Simulation summary

amorphous SrTiO3, reaction Sr-O + HF → Sr-F + H-O of one molecule with one Sr-O bond, at one 2.59 Å bond picked as typical, with the attacked Sr bonded to 7 O, and the leaving O to 1 Ti and 3 Sr at angles of 106°, 110° and 118° to the bond, in the product by r2SCAN+rVV10 (remark: a learned potential made the glass; other bonds change too; the molecule falls apart with no barrier; the attacked bond doesn't fully break) => Bader charge on Sr at the site of attack 1.63 e, Bader effective charge of the departing O atom -1.38 e, Bader charge on the F atom of the molecule -0.85 e, Bader charge of the transferred hydrogen 0.62 e